First-principles data

At the GGA-PBEsol level, SrZnS2O8 (P-3) shows an elastic-constant Debye temperature TD of 400.1 K.
According to GGA-PBEsol, In2WO6 (I-42m) has an elastic-constant Debye temperature TD of 362.3 K.